Task: estimate the DFT-r2SCAN result for HfCuNiAl (P63mc, hexagonal).
Answer: average DOS within approximately ±0.2 eV of the Fermi level 0.526 states/eV per atom